* K2La2US6 [C2/m]: r2SCAN+rVV10 ⟨V_Bader⟩(K) 22.2 Å3, ⟨V_Bader⟩(La) 21.5 Å3, ⟨V_Bader⟩(U) 19.9 Å3, ⟨V_Bader⟩(S) 36.0 Å3
* HfRh5Ga4 [P4/mmm]: DFT (r2SCAN) ⟨V_Bader⟩(Hf) 13.1 Å3, ⟨V_Bader⟩(Rh) 17.1 Å3, ⟨V_Bader⟩(Ga) 10.9 Å3